First-principles data

At the PBEsol level, a (100) film of ZrAu2 (about 7 Å thick, with Pd for the outermost Au) shows a vacuum work function of 4.01 eV.
According to PBEsol, the (110) face of tetragonal Al5Ni2CoRu2 (P4mm) (4.2 Å film) has a vacuum work function of 4.84 eV.
At the PBEsol level, the (001) face of monoclinic Pd5Se2 (C2/c) (8.2 Å film) shows a vacuum work function of 4.89 eV.
According to r2SCAN, the (110) surface of Ag5Cu (P4/mmm) (6.0 Å film) has a vacuum work function of 4.34 eV.
At the r2SCAN level, the (10-11) face of rhombohedral Al6AuLa2Ge4 (R-3m) (3.7 Å film) shows a vacuum work function of 4.22 eV.
According to HSE06, the (110) face of tetragonal Pd4Pt4Fe (I4/mmm) (11.6 Å film) has a vacuum work function of 5.09 eV.
At the HSE06 level, the (100) surface of SrRuP (P4/nmm) (6.0 Å film) shows a vacuum work function of 3.31 eV.
According to r2SCAN, the (101) face of tetragonal Ni2SrGe2 (I4/mmm) (7.6 Å film) has a vacuum work function of 4.25 eV.
According to HSE06, the (11-20) surface of LaAuGe (P-6m2) (11.0 Å film) has a vacuum work function of 3.72 eV.
According to r2SCAN, the (110) surface of VNi2Ga (P4/mmm) (7.4 Å film) has a vacuum work function of 4.60 eV.
At the r2SCAN level, the (11-20) surface of Ta3W2Mo (P3m1) (4.6 Å film) shows a vacuum work function of 4.68 eV.
According to PBEsol, a thin (111)-oriented layer of Pt3Co (about 11 Å thick) has a vacuum work function of 5.50 eV.